Crystal  Space group  System  Method  Remark  Result
tetragonal Mg2Rh2Al  P4/mbm, tetragonal  -  DFT-PBEsol  -  mean density of states in a window of roughly ±0.4 eV centred on E_F 0.269 states/eV per atom
Ti3VO6  Pm  Mn substituting for Ti (site 2 of 3), 1 in 9  DFT-r2SCAN  doubtful  mean density of states in a window of roughly ±0.4 eV centred on E_F 0.336 states/eV per atom; spin polarization ratio near the Fermi energy -24.84 %; net magnetic moment of the simulation cell (spin only) 6.06 Bohr magnetons; largest atomic spin magnetic moment 4.136 Bohr magnetons